PET-MAD-S 1.6 (machine-learned potential) gives B4N3P (P3m1) a formation energy of -0.7 eV per atom.
optB88-vdW gives chalcopyrite MgSiAs2 a formation energy of -0.3 eV per atom.
BLYP predicts that Li2NbBiO6 (R-3) (remark: doubtful: it includes the strain energy of another functional's geometry) has a formation energy of -1.9 eV per atom.
LDA predicts that CdHgSTe (R3m) (remark: doubtful: it includes the strain energy of another functional's geometry) has a formation energy of -0.3 eV per atom.
r2SCAN gives AgInW2O8 (P2/c) a formation energy of -2.0 eV per atom.
revPBE predicts that HfTiGe2Si2 (C2) (remark: doubtful: it includes the strain energy of another functional's geometry) has a formation energy of -0.4 eV per atom.
rev-vdW-DF2 gives Fe2AsCl (P4mm) a formation energy of -0.1 eV per atom.
PW91 gives Zr4TiC5 (C2/m) (remark: doubtful: it includes the strain energy of another functional's geometry) a formation energy of -1.0 eV per atom.